Calculated properties

Calculations on an H atom (neighbours Zn at 1.62 Å (which has 3 O), Zn at 1.68 Å (3 O); nearest O at 2.81 and 3.01 Å) at interstitial H (charge -1; as H on metal; nearest metals Zn at 1.6 Å, Zn at 1.7 Å, Ga at 3.7 Å, In at 3.8 Å and Zn at 3.9 Å) in low-density amorphous InGaZnO₄ (4.75 g/cm³) with HSE06 on r²SCAN geometries (remark: such values missed their lab check, which had only other elements; a learned potential made the glass; usually not the lowest form at this charge; includes a lasting rearrangement of the glass) yield a quadrupole coupling C_Q of ²H of 0.060 MHz and a field-gradient asymmetry η of 0.64.